Simulation summary

Re8RuAl2Si3 (P4mm); r2SCAN meta-GGA; ΔHf -0.34 eV/atom
HfNiGe (Pnma), without spin polarization; r2SCAN meta-GGA; ΔHf -0.77 eV/atom
NiSe2 (P-3m1); r²SCAN+rVV10; ΔHf -0.34 eV/atom; vs lab value: NiSe2 (Pa-3): formation enthalpy = -108.78 kJ/mol
Ti2BC (Cmcm); r2SCAN meta-GGA; crystallographic density Dx 4.68 g cm⁻³; signed distance to the hull of all other phases (positive above) 34 meV atom⁻¹; cohesive energy Ec 6.74 eV/atom; DOS at the Fermi level 0.36 per eV per atom
Pb2WO5 (C2/m); r2SCAN meta-GGA; net magnetization 0.00 Bohr magnetons per atom
zinc-blende cadmium selenide, start: r²SCAN; G0W0@r²SCAN; smallest direct quasiparticle gap from G0W0 on top of r2SCAN 1.72 eV; smallest vertical gap minus band gap by single-shot GW on r2SCAN orbitals 0.00 eV; vs lab value: band gap = 1.7 eV (zincblende, 300 K)
Ga2Te3 (Cc); r2SCAN meta-GGA; ΔHf -0.40 eV/atom; vs lab value: Ga2Te3 (α, F-43m): formation enthalpy = -239 kJ/mol
lithium hexafluoroaluminate (Li3AlF6) (C2/m); r2SCAN meta-GGA; ΔHf -3.41 eV/atom; vs lab value: Li3AlF6 (B): formation enthalpy = -808.7 kcal/mol (298 K)
α-germanium selenide; vdW-DF-cx; crystallographic density Dx 5.48 g cm⁻³; signed distance to the hull of all other phases (positive above) 17 meV atom⁻¹; DOS at the Fermi level 0.01 per eV per atom; vs lab value: density = 5.6 g/cm³
CeThPoO6 (Imm2); DFT (PBEsol); volume 13.6 A^3/atom
NaCuTe (P63/mmc); r²SCAN+rVV10; calculated band gap Eg 1.15 eV
ScAlMoO6 (P312); r²SCAN+U; ΔHf -2.84 eV/atom
Cu2ScS4 (P-3m1); r2SCAN meta-GGA; net magnetization 0.00 Bohr magnetons per atom
Ba2ThS6 (P42/nmc); an independent-particle absorption spectrum (r²SCAN+rVV10, shifted to HSE06's gap); 589 nm birefringence 0.122; refractive index at 589 nm 2.44; calculated absorption onset relative to the band gap 0.37 eV
Hf2ZrZnN (Cmcm); r²SCAN+rVV10; net magnetization 0.00 Bohr magnetons per atom
Sc2Ir3AgCd2 (P4/mmm); r2SCAN meta-GGA; crystallographic density Dx 12.14 g cm⁻³; signed distance to the hull of all other phases (positive above) 80 meV atom⁻¹; cohesive energy Ec 4.84 eV/atom; DOS at the Fermi level 0.34 per eV per atom